Simulation summary

Calculations on phosphorus at the hafnium position (P_Hf) in monoclinic hafnium oxide (net spin 0 μB at charge +1 and 1 μB at charge 0, in a metastable form at charge 0) with HSE06 hybrid DFT (remark: one charge is never the lowest (negative U); from an extrapolated curve; such barriers missed their lab check, and real ones can be far lower) yield a classical capture barrier from the configuration-coordinate curves (electron capture at charge +1) of 0.07 eV and a Marcus capture barrier (electron capture at charge +1) of 0.09 eV.
Calculations on platinum at the gallium position (Pt_Ga) in IGZO (InGaZnO4) (P2/m) (with its cations ordered, net spin 1 μB at charge +2 and 0 μB at charge +1) with DD-r2SCAN (remark: such barriers missed their lab check, and real ones can be far lower) yield a classical capture barrier from the configuration-coordinate curves (electron capture at charge +2) of 0.97 eV, a Marcus capture barrier (electron capture at charge +2) of 1.17 eV, a classical capture barrier from the configuration-coordinate curves (hole capture at charge +1) of 0.00 eV and a Marcus capture barrier (hole capture at charge +1) of 0.00 eV.